When PbBrI (space group R-3m, #166) (+2% biaxial strain in the (0001) plane, other dimensions held) is calculated with revTPSS, the calculated smallest direct gap is 2.496 eV.
We ran r²SCAN on Al8P4As3Sb (space group P3m1, #156) (-0.75% uniaxial strain along [11-20]) and found that its calculated smallest direct gap is 0.911 eV.